Simulation summary

When SnS(100) on top of tetragonal BaTiO₃(210) is calculated with r2SCAN+rVV10, the shortest interatomic distance across the interface is 2.15 angstrom.